When interstitial O in AgCu3O2 (R-3m) is calculated with r2SCAN with HSE06 band edges (remark: further charges may be stable), the unpaired electrons (charge -1) is 1.

We ran r2SCAN+U+rVV10 on the (011) C$_{4}$H$_{12}$N$_{2}$O$_{10}$P$_{2}$V$_{2}$ surface (P2$_{1}$/c, No. 14) (O termination above H) and found that its outer atoms move out from slab middle (O) is 0.09 Å.

We ran r2SCAN with HSE06 band edges on the Bi vacancy in Ag$_{3}$BiS$_{3}$ (P2$_{1}$/c, No. 14) (in the growth that favours it most) (remark: further charges may be stable) and found that its formation energy with Fermi level in mid gap is 0.97 eV.

When a small hole polaron in CaAl$_{2}$O$_{4}$ (P2$_{1}$/m, No. 11) is calculated with r²SCAN, the trapping energy is 0.69 eV, the level above valence band is 2.30 eV, the distortion energy is 1.61 eV and the hopping barrier is 0.09 eV.

When In and Te on each other's sites in In2Te (Cmcm) (charge: 0) is calculated with r2SCAN+rVV10, the energy to exchange two nearby atoms is 0.42 eV.

When the Si vacancy in Cu$_{2}$ZnSiTe$_{2}$S$_{2}$ (C2, No. 5) is calculated with HSE06, the transition level above valence band (+2/+1) is 0.36 eV, the transition level below conduction band (+2/+1) is 1.42 eV, the transition level above valence band (-1/-2) is 0.81 eV, the transition level below conduction band (-1/-2) is 0.97 eV, the transition level above valence band (-2/-3) is 1.37 eV and the transition level below conduction band (-2/-3) is 0.40 eV.

When a random solid solution of Hg$_{x}$Zn$_{1-x}$Te (x = 0.629) (F$\bar{4}$3m, No. 216) is calculated with r2SCAN+rVV10, the mixing energy is 8.0 meV/atom, the interaction parameter is 0.068 eV per shared site, the density is 7.20 g/cm³ and the volume above Vegard's law is -0.3 %.

When the (11$\bar{2}$0) Zr$_{6}$NiAl$_{2}$ surface (P$\bar{6}$2m, No. 189) (Zr termination above 2 Zr) is calculated with r²SCAN, the work function is 3.8 eV.